With r2SCAN+rVV10, we obtain for Cu$_{4}$(SO$_{4}$)Te (No. 85) a theoretical band gap of 0.2 eV.
With DFT (r2SCAN), we obtain for KGaH$_{4}$ (No. 62) a magnetic moment of 0.0 μB per atom.